DFT results

Formula  Case  Theory  Remark  Result
surface decomposition of HCO* to CH* + O* on the Si termination of NiSi2(111)  -  r²SCAN+rVV10//rev-vdW-DF2  the same calculation in rev-vdW-DF2 missed its lab check  activation barrier relative to the adsorbed reactant 1.43 eV
transfer of one I atom from adsorbed SiIN(C(CH3)(NCH(CH3)2))(CH(CH3)2) to the Ni-terminated δ-Ni2Si(100) surface (cell axes b < a < c) to leave adsorbed SiN(C(CH3)(NCH(CH3)2))(CH(CH3)2)  -  optB88-vdW//rev-vdW-DF2  the same calculation in rev-vdW-DF2 missed its lab check; the barrier may be too low, as DFT didn't follow the whole path  activation barrier relative to the adsorbed reactant 0.04 eV
reaction Co(tmeda)* → Co* + tmeda* on Si-terminated CoSi2(111) precovered with 2.7 Co per nm²  1.12 nm² cell, tmeda: tetramethylethylenediamine  optB88-vdW//rev-vdW-DF2  the same calculation in rev-vdW-DF2 missed its lab check on clean surfaces' barriers; the barrier may be far too high, as the path may not begin at the reactant's lowest pose  activation barrier relative to the adsorbed reactant 1.21 eV; Ea,rev (from separately adsorbed products) 1.17 eV; coverage-induced shift of the transition-state energy from its clean-surface value, both relative to the gas phase 0.36 eV
bond scission in Mo(NH)I2* to give MoI2* and NH* on a β-Mo2N(001) slab terminated by Mo and N atoms  -  optB88-vdW//rev-vdW-DF2  the same calculation in rev-vdW-DF2 missed its lab check; the program warned about an electronic state  activation barrier relative to the adsorbed reactant 0.80 eV